Computed values

tetragonal TiPbO3 (P4mm), interstitial Na atom (Na_i), Δμi = 0 for all elements, relative to the elemental phases | HSE06 (remark: a lower state may be missing; not checked against measurements) | midgap formation energy: 0.61 eV | equilibrium charge state for a mid-gap Fermi level: 1 e | formation energy E_f of the defect with charge +1 for a Fermi level at the top of the valence band: -0.96 eV
GeSi3 (P-4m2), Au at the Si position (AuSi), ordered alloy, Wyckoff position 2g with 2 Si and 2 Ge neighbors at an average distance of 2.38 Å, chemical potentials of the pure elements | rev-vdW-DF2 with HSE06 band edges (remark: not checked against measurements) | midgap formation energy: 1.56 eV | equilibrium charge state for a mid-gap Fermi level: 0.00 e
α-SnO (P4/nmm), Sb at the Sn position (SbSn), Δμi = 0 for all elements, relative to the elemental phases | HSE06 (remark: an unsure finite-size correction; not checked against measurements) | midgap formation energy: 0.86 eV | equilibrium charge state for a mid-gap Fermi level: 1 e | formation energy E_f of the defect with charge +1 for a Fermi level at the top of the valence band: 0.68 eV
Al7ScN8 (Cm), Ru at the Sc position (RuSc), ordered structure, atoms exchanged with the bulk elements | rev-vdW-DF2 with HSE06 band edges (remark: not checked against measurements) | midgap formation energy: 6.08 eV | equilibrium charge state for a mid-gap Fermi level: 1 e
monoclinic ZrO2, interstitial Fe atom (Fe_i), Δμi = 0 for all elements, relative to the elemental phases | rev-vdW-DF2 with HSE06 band edges (remark: a lower state may be missing; not checked against measurements) | midgap formation energy: 1.74 eV | equilibrium charge state for a mid-gap Fermi level: 2 e
4H-SiC (P63mc), Ir at the Si position (IrSi), Wyckoff 2b, 4 × C at ⟨d⟩ = 1.89 Å, all Δμ = 0 relative to the elements | r2SCAN with HSE06 band edges (remark: not checked against measurements) | midgap formation energy: 4.45 eV | equilibrium charge state for a mid-gap Fermi level: 1 e
Cu2O (Pn-3m), interstitial Zn atom (Zn_i), Δμi = 0 for all elements, relative to the elemental phases | r2SCAN with HSE06 band edges (remark: a lower state may be missing; not checked against measurements) | midgap formation energy: 1.95 eV | equilibrium charge state for a mid-gap Fermi level: 1 e
beta-Si3N4 (P63/m), Cd on Si's site, with the pure elements as reservoirs | HSE06 (remark: not checked against measurements) | midgap formation energy: 5.60 eV | equilibrium charge state for a mid-gap Fermi level: -2 e | formation energy E_f of the defect with charge -1 for a Fermi level at the top of the valence band: 9.92 eV | formation energy E_f of the defect with charge -2 for a Fermi level at the top of the valence band: 11.37 eV
anatase TiO2 (I41/amd), interstitial P atom (P_i), Δμi = 0 for all elements, relative to the elemental phases | r2SCAN with HSE06 band edges (remark: a lower state may be missing; an unsure finite-size correction; not checked against measurements) | midgap formation energy: -5.94 eV | equilibrium charge state for a mid-gap Fermi level: 5 e
Ta3N5 (Cmcm), interstitial B, with the pure elements as reservoirs | rev-vdW-DF2 with HSE06 band edges (remark: a lower state may be missing; not checked against measurements) | midgap formation energy: -1.47 eV | equilibrium charge state for a mid-gap Fermi level: 3 e
HfZrO4 (Cmmm), Mg on Hf's site, with the pure elements as reservoirs | r2SCAN with HSE06 band edges (remark: not checked against measurements) | midgap formation energy: 4.15 eV | equilibrium charge state for a mid-gap Fermi level: -2 e
zinc blende AlAs (F-43m), interstitial K atom (K_i), Δμi = 0 for all elements, relative to the elemental phases | rev-vdW-DF2 with HSE06 band edges (remark: a lower state may be missing; not checked against measurements) | midgap formation energy: 2.53 eV | equilibrium charge state for a mid-gap Fermi level: 1 e